* C2/m β-Ga₂O₃ with 8.33% As-for-Ga substitution (3.2×10²¹ dopants per cm³), charge-neutral periodic doping, site bonded to 6 oxygen atoms, cell fixed to the undoped r2SCAN lattice, dopant site symmetry m, no spin-orbit interaction: LAK on r2SCAN geometries (remark: not checked against measurements) VBM shift upon doping, with host-core alignment -0.100 eV, valence-band-edge spectral weight after doping 92 %, As share of the VB edge 0.1 %
* F-43m phase of AlAs with Zn-for-Al substitution at 6.25% of the Al positions (doping level 1.4×10²¹ cm⁻³), non-SOC calculation, ordered array of neutral impurities, host at its undoped r2SCAN lattice constants: LAK on r2SCAN geometries (remark: not checked against measurements) VBM shift upon doping, with host-core alignment 0.188 eV, valence-band-edge spectral weight after doping 90 %, Zn share of the VB edge 5.2 %, host-core-aligned shift of the conduction band minimum (CBM) with doping 0.118 eV, band-unfolding weight of the CBM state 99 %, Zn-projected weight of the conduction-band edge 2.6 %
* GaP (F-43m) with Si replacing 3.12% of the Ga atoms (7.7×10²⁰ cm⁻³), non-SOC calculation, ordered array of neutral impurities, host at its undoped r2SCAN lattice constants: HSE06 on r2SCAN geometries (remark: not checked against measurements) VBM shift upon doping, with host-core alignment -0.054 eV, valence-band-edge spectral weight after doping 99 %, Si share of the VB edge 0.4 %, host-core-aligned shift of the conduction band minimum (CBM) with doping -0.117 eV, band-unfolding weight of the CBM state 91 %, Si-projected weight of the conduction-band edge 4.5 %
* Si-doped MgZnO₂ (Pmc2₁), 12.5% Si_Mg, 2.6×10²¹ cm⁻³, ordered alloy, periodic dopants in charge state q = 0, undoped lattice parameters from r2SCAN, w/o SOC: TASK on r2SCAN geometries (remark: not checked against measurements) VBM shift upon doping, with host-core alignment -0.187 eV, valence-band-edge spectral weight after doping 79 %, Si share of the VB edge 0.2 %, host-core-aligned shift of the conduction band minimum (CBM) with doping -0.584 eV, band-unfolding weight of the CBM state 94 %, Si-projected weight of the conduction-band edge 2.2 %
* F-43m phase of AlSb with O-for-Sb substitution at 6.25% of the Sb positions (doping level 1.1×10²¹ cm⁻³), supercell with periodic neutral dopants, lattice constants from r2SCAN+rVV10 for the undoped host, 3m site, no spin-orbit: LAK on r2SCAN geometries (remark: not checked against measurements) VBM shift upon doping, with host-core alignment -0.049 eV, valence-band-edge spectral weight after doping 68 %, O share of the VB edge 1.0 %, difference in valence band edge energy between spin channels (minority minus majority) -0.016 eV, host-core-aligned shift of the conduction band minimum (CBM) with doping 0.045 eV, band-unfolding weight of the CBM state 75 %
* cubic ZnS (F-43m) with Br on 6.25% of the S sites (1.6×10²¹ cm⁻³), periodic array of neutral dopants, at the undoped r2SCAN lattice, no spin-orbit coupling: HSE06 on r2SCAN geometries (remark: not checked against measurements) VBM shift upon doping, with host-core alignment -0.108 eV, valence-band-edge spectral weight after doping 95 %, Br share of the VB edge 2.2 %, host-core-aligned shift of the conduction band minimum (CBM) with doping -0.241 eV, band-unfolding weight of the CBM state 95 %, Br-projected weight of the conduction-band edge 1.6 %
* Zn₂SnO₄ (P₄₁₂₂) doped with Ge on 6.25% of the Sn sites (7.7×10²⁰ cm⁻³), non-SOC calculation, ordered array of neutral impurities, host at its undoped r2SCAN lattice constants: r2SCAN (remark: not checked against measurements) VBM shift upon doping, with host-core alignment 0.005 eV, valence-band-edge spectral weight after doping 99 %, Ge share of the VB edge 0.0 %, host-core-aligned shift of the conduction band minimum (CBM) with doping -0.010 eV, band-unfolding weight of the CBM state 100 %, Ge-projected weight of the conduction-band edge 1.5 %
* γ-InSe (R3m) with Cd on 3.12% of the In sites (5.3×10²⁰ cm⁻³), bulk layered crystal, periodic array of neutral dopants, site beside 3 Se and 1 In (in its layer's lower half, along z), at the undoped r2SCAN+rVV10 lattice, site symmetry 3m, no spin-orbit coupling: TASK on r2SCAN+rVV10 geometries (remark: not checked against measurements; another form is close in energy, and other methods may prefer it) VBM shift upon doping, with host-core alignment 0.080 eV, valence-band-edge spectral weight after doping 95 %, Cd share of the VB edge 2.2 %, host-core-aligned shift of the conduction band minimum (CBM) with doping 0.056 eV, band-unfolding weight of the CBM state 98 %, Cd-projected weight of the conduction-band edge 0.6 %
* F-43m phase of BP with Mg-for-B substitution at 6.25% of the B positions (doping level 2.7×10²¹ cm⁻³), non-SOC calculation, ordered array of neutral impurities, host at its undoped r2SCAN lattice constants: r2SCAN (remark: not checked against measurements) VBM shift upon doping, with host-core alignment 0.538 eV, valence-band-edge spectral weight after doping 68 %, Mg share of the VB edge 3.1 %, host-core-aligned shift of the conduction band minimum (CBM) with doping 0.183 eV, band-unfolding weight of the CBM state 88 %, Mg-projected weight of the conduction-band edge 1.7 %
* Zn₂SnO₄ (P₄₁₂₂) with Sb replacing 25% of the Sn atoms, i.e. 3.1×10²¹ Sb atoms per cm³, non-SOC calculation, ordered array of neutral impurities, host at its undoped r2SCAN lattice constants: r2SCAN (remark: not checked against measurements) VBM shift upon doping, with host-core alignment -0.088 eV, valence-band-edge spectral weight after doping 99 %, Sb share of the VB edge 0.2 %, host-core-aligned shift of the conduction band minimum (CBM) with doping -0.325 eV, band-unfolding weight of the CBM state 96 %, Sb-projected weight of the conduction-band edge 12 %
* γ-InSe in space group R3m with Zn on 3.12% of its In sites, N(Zn) = 5.3×10²⁰ cm⁻³, bulk layered host, neutral dopants in periodic supercell geometry at the site neighboring 3 Se and 1 In (bottom half of the layer in z), lattice held at undoped r2SCAN+rVV10 values, site sym. 3m, w/o SOC: LAK on r2SCAN+rVV10 geometries (remark: not checked against measurements; another form is close in energy, and other methods may prefer it) VBM shift upon doping, with host-core alignment 0.102 eV, valence-band-edge spectral weight after doping 93 %, Zn share of the VB edge 2.2 %, host-core-aligned shift of the conduction band minimum (CBM) with doping 0.051 eV, band-unfolding weight of the CBM state 99 %, Zn-projected weight of the conduction-band edge 0.7 %
* In-substituted Si₃Ge (P-4m2, 3.12% of Ge atoms replaced, dopant density 3.8×10²⁰ cm⁻³), ordered alloy, periodic dopants in charge state q = 0, undoped lattice parameters from r2SCAN, w/o SOC: TASK on r2SCAN geometries (remark: not checked against measurements) VBM shift upon doping, with host-core alignment 0.134 eV, valence-band-edge spectral weight after doping 85 %, In share of the VB edge 5.9 %, host-core-aligned shift of the conduction band minimum (CBM) with doping 0.026 eV, band-unfolding weight of the CBM state 99 %, In-projected weight of the conduction-band edge 0.8 %